DFT results

| Compound | Case | Method | Remark | Result |
|---|---|---|---|---|
| complexation equilibrium [Mn(H₂O)₆]²⁺ + H₃SiO₄⁻ ⇌ [Mn(H₃SiO₄)(H₂O)₅]⁺ + H₂O in water | ligand, in any protonation state: silicate | ωB97M-V/SMD//B3LYP-D4 with no outer waters | this method missed its lab check; the method's mean absolute error on like measurements is 8.1 log units | decadic logarithm of the complexation constant at 25 °C 9.2; ΔG° of reaction at 25 °C -52.4 kJ/mol |
| a-InGaZnO₄ at a low density of 5.53 g/cm³ | In atom (bonded to 4 O and 1 H; to 6 O without the defect; 1.82 Å from the defect) at an O vacancy holding one H (charge +1; as H on metal; the missing O was bonded to 3 In and 1 Zn; nearest metals In at 1.8 Å, In at 2.5 Å, In at 2.8 Å, In at 2.9 Å and Zn at 3.0 Å) | LAK on r²SCAN geometries | such values missed their lab check, which had only other elements; a learned potential made the glass | ¹¹⁵In C_Q 204 MHz |